Simulation summary

crystal  space group  case  functional  lowest optical phonon at the zone centre (negative if imaginary) [cm⁻¹]
AsTe2  C2/m  -  vdW-DF3-opt1  47.21
La₂NiP₂  I4/mmm  under biaxial strain of +3% in the (100) plane  HSE12s  67.31